| Crystal | Space group | System | Method | Result |
|---|---|---|---|---|
| TiCoCu | I4mm | at 7.5 GPa | PBEsol | D(E) averaged from about 0.2 eV below to about 0.2 eV above E_F 0.750 states/eV per atom; average v_F 2.121 10⁵ m/s; DOS spin polarization near E_F -4.07 % |
| Ta₄Al | Fmmm, #69 | - | r²SCAN | mean atomic volume 17.6 Å³/atom |
| Sr₂VS₄ | I4/mmm, #139 | - | PBEsol | net magnetic moment μ 0.10 μB/atom |
| RuO₄ | C2/c, #15 | +1% biaxial strain in the (001) plane | BEEF-vdW | E(ε) − E(0) 0.000 meV/atom; average in-plane normal stress (+ tensile, − compressive) 0.184 GPa |
| Nb₂PdTe₄ | C2/m, #12 | - | PET-MAD-S 1.6 (machine-learned potential) | G_H 29.40 GPa; polycrystalline Young's modulus (Hill) 77.72 GPa; ν (Hill average) 0.322; isotropic aggregate V_P 3.770 km s⁻¹; v_t (polycrystal) 1.934 km s⁻¹; θ_D from elastic constants 222.9 K |
| Ba3Au2Zn2P4 | P-3m1 | at 8 GPa | r²SCAN | D(E) averaged from about 0.4 eV below to about 0.4 eV above E_F 0.151 states/eV per atom |
| Ba₃Zn₂Sn₄ | C2/m, #12 | +1% biaxial strain in the (001) plane | HSE06 | calculated band-gap energy 0.00 eV |
| BaMnAs | P4/nmm, #129 | - | PBEsol | mean atomic volume 25.9 Å³/atom |